First-principles data

compound  system  method  remark  result
thermal ALD of TiAl on Al-terminated γ-TiAl(110) from Ti(C6H6)2, then AlH(CH3)2  doses: 10 Pa for 2 s then 100 Pa for 10 s, with 5 s purges  a mean-field microkinetic model on optB88-vdW//rev-vdW-DF2 (worse than guessing on published processes)  this model missed its lab check; the model has no sink for the precursor's carbon, so any that stays limits growth; saturation is unsure, as dense layers rebuild the surface; the cycles deposit an excess of the co-reactant's metal, with solid C favoured; the co-reactant alone keeps depositing its own metal  net areal density of Al atoms added per cycle at 400 °C 55 atoms/nm²; net areal density of Ti atoms added per cycle at 400 °C 0.00 atoms/nm²
RuAl thermal ALD (Ru(CO)$_{5}$/purge/Al(N(CH$_{3}$)$_{2}$)3/purge/H$_{2}$/purge) on the Al-terminated (100) surface of RuAl  doses: 10 Pa for 2 s then 100 Pa for 10 s then 100 Pa for 10 s, with 5 s purges  a mean-field microkinetic model on r²SCAN+rVV10//rev-vdW-DF2 (worse than guessing on published processes)  this model missed its lab check; growth from the precursor alone may be false; the model has no sink for the precursor's carbon, so any that stays limits growth; no growth of RuAl, with solid AlN favoured; that may be false, as this functional puts deposition too far uphill; the co-reactant alone keeps depositing its own metal; not yet steady  net areal density of Al atoms added per cycle at 400 °C 0.00 atoms/nm²; net areal density of Ru atoms added per cycle at 400 °C 0.0089 atoms/nm²